Computed values

## CuAu-type InGaAs2, substitutional Te on the As site next to substitutional C on the As site, alternating In and Ga (001) layers (actual alloy largely disordered), q = 0, point group Cs
PBEsol at r2SCAN's lattice results
C–Ga separation averaged over 2 neighbours of the defect's carbon atom (64-site supercell, single-k-point sampling): 2.021 angstrom